Computed values

Y5Pb3 (space group P63/mcm) by r²SCAN => average volume per atom 29.4 Å³ per atom
TlErMgBr6 (space group P-31c) by r2SCAN+rVV10 => n(Tl 6s) per atom summed over filled states 2.0, mean energy of the filled thallium 6s states measured from the valence band edge -3.26 eV, n(Tl 6p) per atom summed over filled states 0.8, n(Er 5d) per atom summed over filled states 1.7, n(Br 4p) per atom summed over filled states 5.5, mean energy of the filled bromine 4p states measured from the valence band edge -1.87 eV
KPbSCl (space group R3m) by r2SCAN shifted to the HSE06 gap with spin–orbit coupling => long-wavelength refractive index 2.22, optical permittivity ε_opt 4.93, n(589 nm) 2.37, Δn(λ → ∞) 0.159, birefringence Δn at 589 nm 0.224, constringence 8.6
SrEuO(BO3) (space group Pnma) by HSE06 => theoretical direct band gap 3.58 eV